Simulation summary

We ran ωB97X-D3(BJ) on gaseous AuMe2(PMe3)⁻ (singlet, in loosely held pieces, anion of: dimethyl(trimethylphosphine)gold) and found that its Hirshfeld charge of the gold atom is 0.01 e.
We ran ωB97X-D3(BJ) on gaseous Au(OH)⁺ (doublet, cation of: hydroxogold) and found that its Hirshfeld charge of the gold atom is 0.76 e, its hydroxo ligand Hirshfeld charge q(OH) is 0.24 e, its Hirshfeld Nα − Nβ for the Au atom is 0.14 and its Hirshfeld spin population on the hydroxo ligand is 0.86.
We ran ωB97X-D3(BJ) on gaseous AuMe(CNMe)⁻ (doublet, anion of: methyl(methyl isocyanide)gold) and found that its Hirshfeld charge of the gold atom is 0.01 e, its Hirshfeld partial charge on the methyl (Me) ligand is -0.43 e, its Hirshfeld charge on the methyl isocyanide ligand is -0.58 e, its Hirshfeld Nα − Nβ for the Au atom is 0.14, its CH3 spin population (Hirshfeld) is 0.03 and its Hirshfeld spin population on the methyl isocyanide ligand is 0.83.